Computed values

| compound | symmetry | system | experimental value | theory | remark | result |
|---|---|---|---|---|---|---|
| orthorhombic Cd₂MgS₃ | Cmc2₁ | (100) facet | - | r2SCAN+rVV10 | - | specific surface energy 0.56 J m-2 |
| orthorhombic BeNb₃C | Cmcm | - | - | r²SCAN | - | compression modulus 208 GPa |
| cubic Cr₄GeS₈ | F4̄3m | - | - | r²SCAN | - | ΔH_f -0.88 eV atom⁻¹ |
| Li2PdIn | F-43m | - | - | r2SCAN, for the best-conducting or the mean polarisation | above a zero of ε1 at 4.07 eV that is too damped to count | energy of the first plasmon for the polarisation of highest conductivity or averaged over polarisations 6.98 eV |
| rhombohedral La₂SI₂ | R3̄m | - | - | r²SCAN | - | transparency bandwidth above the lowest plasmon energy 0.00 eV; spectral width of the hyperbolic region 0.88 eV; chroma in the L*a*b* color space 18; CIE 1976 lightness (L*) 54; colour coordinate a* 3; colour coordinate b* 17 |
| orthorhombic In₂Y₅O₂ | Imma | - | - | r²SCAN | - | lowest principal value of ρ_e-ph at 300 K from r2SCAN with any correction for spin-orbit interaction 71.19 μΩ-cm |
| InGeSe | R-3m | - | - | r2SCAN+rVV10 | - | κ_L along a at 300 K (BTE, r2SCAN) 16.22 W/(m K); lattice thermal conductivity along the b axis at 300 K (BTE, r2SCAN) 16.22 W/(m K); κ_L along c at 300 K (r2SCAN-BTE) 1.93 W/(m K); thermal-conductivity-weighted median phonon mean free path at 300 K from r2SCAN BTE calculations 94.2 nm; direction-averaged phonon thermal conductivity of the isotopically pure crystal at 300 K from the Boltzmann transport equation with r2SCAN 11.97 W/(m K); 4-phonon to total scattering rate ratio for heat-carrying modes (phonon BTE, r2SCAN, 300 K) 13.0 % |
| TiOBr | Pmmn | - | - | r2SCAN, from the optical spectrum | - | intraband plasma energy ħω_p 2.97 eV |
| rhombohedral CrSb₃P₆O₂₄ | R3 | - | - | Boltzmann equation in r2SCAN+U | without scattering by spins | maximum-to-minimum directional phonon thermal conductivity ratio at 300 K from r²SCAN+U 1.08; lattice thermal conductivity along the least conductive direction at 300 K (r2SCAN+U) 1.60 W/(m K); directionally averaged κ_L at 300 K (BTE, r2SCAN+U) 1.65 W/(m K) |
| Be2C | Fm-3m | - | - | HSE06, without spin-orbit coupling | - | computed photodiode band gap 1.91 eV |
| cubic SnSc₃N | Pm3̄m | - | - | r²SCAN | - | spectral width of the hyperbolic region 0.00 eV; chroma in the L*a*b* color space 3; CIE 1976 lightness (L*) 64.6; colour coordinate a* 3; colour coordinate b* -1; lowest principal plasma energy 3.71 eV |
| monoclinic Ti₃Hf₂C₄ | C2/m | - | - | r²SCAN | - | spectral width of the hyperbolic region 0.00 eV; chroma in the L*a*b* color space 2; CIE 1976 lightness (L*) 72; colour coordinate a* 2; colour coordinate b* -1; lowest principal plasma energy 2.55 eV |
| monoclinic TmCs₃S₃ | C2/m | - | - | PBEsol, with HSE06's band energies | - | percentage of hole resistivity due to acoustic phonon scattering (rounded to the nearest 5%) 0.00 %; hole transport relaxation time τ_h 2 fs; hole mobility μ_h along the most favorable axis, calculated with full matrix elements 1 cm2/V·s; thermopower magnitude at a hole density of 10¹⁸ cm⁻³ from the same model 650 μV K⁻¹; valence-band DOS mass m*_DOS based on HSE06 band energies 4.89 mₑ; hole weighted mobility μ_w (mobility × DOS mass^(3/2)) 9 cm2/V·s |
| Cu2ZnGeTe2S2 | Pmn21 | - | - | r²SCAN | - | total magnetic moment per atom 0.00 μB/atom |
| orthorhombic Th₅As₄Se | Immm | - | - | r²SCAN | - | calculated density 9.47 g/cm³; ΔE vs. competing phases 2 meV per atom; cohesion energy 6.01 eV atom⁻¹; density of states at the Fermi level 0.57 per eV per atom |
| tetragonal FeB | I4₁/amd | - | FeB (Pnma): saturation moment per atom = 0.56 μB (extrapolated to 0 K) | r²SCAN | - | total magnetic moment per atom 1.06 μB/atom |
| orthorhombic Ga₂CuLa | Cmmm | (131) facet | - | r²SCAN | - | specific surface energy 1.01 J m-2 |
| tetragonal AgDyTe₂ | P4̄2₁m | - | - | r²SCAN | - | ΔH_f -1.09 eV atom⁻¹ |
| trigonal Bi₂Ca₄O₉ | P3̄c1 | - | - | r²SCAN | - | volume 14.4 A^3/atom |
| cubic PtSc₂Ge | Fm3̄m | element: Ge | - | r2SCAN, harmonic | - | r2SCAN-calculated lowest optical vibrational frequency at Γ (minus sign for imaginary modes) -74 cm^-1; highest optical phonon frequency at the Gamma point calculated with r2SCAN without LO/TO splitting 222 cm^-1; lowest phonon frequency at cell-doubling wave vectors from r2SCAN (negative values denote imaginary modes) -71 cm^-1; phonon ω_min (r2SCAN, negative if imaginary, else 0) -74 cm^-1; ω_max (r2SCAN) 285 cm^-1 |
| hexagonal Sc₃RbTe₄ | P6₃/mmc | - | - | HSE06 with spin-orbit coupling | - | Δk_W of the Weyl points nearest E_F (HSE06) 0.00 Å⁻¹; base-10 logarithm of the electron carrier concentration per cubic centimeter at 300 K, calculated with the HSE06 hybrid functional 20.94 |
| TiNbAlC | P-3m1 | - | - | r²SCAN | - | ratio of the two largest principal plasma energies (smaller/larger) 1; solar absorptivity of a planar surface 48 %; daylight transmittance at a film thickness of 200 nm 0.00 %; −ε_1/ε_2 at 555 nm 0.00; optical reflectivity at a wavelength of 555 nm 43 %; reflectance difference between polarizations at 555 nm 3 points |
| monoclinic In₂Zn₃Te₆ | C2 | - | - | r2SCAN+rVV10 | - | computed E_g 1.23 eV |
| trigonal Ga₄ZrC₄ | P3̄m1 | - | - | r²SCAN | - | total magnetic moment per atom 0.00 μB/atom |